Simulation summary

compound & case & theory & result \\
\hline
third intermediate in the aqueous cleavage of the Si-N bond of Si(OSiH3)2(OH)-NHSiH3 (a cluster model of silicon oxynitride) by water & 3 further explicit waters, in pure water, associative path; at this point: adduct & B3LYP-D4/C-PCM & Si–N_LG distance (LG: leaving group) 2.061 Å \\
the transition state of the gas-phase ligand exchange SiH3N(CH3)2 + Zn(C2H5)2 → SiH3CH2CH3 + Zn(N(CH3)2)(C2H5) & singlet path & ωB97X-D3(BJ) & Si-N distance (breaking bond) 1.89 Å; breaking-bond Si-N MBO 0.68; Zn-C distance (breaking bond) 2.22 Å; breaking-bond Zn-C MBO 0.41; Si···C separation in the nascent bond 2.22 Å; Mayer bond order of the incipient Si···C bond 0.62 \\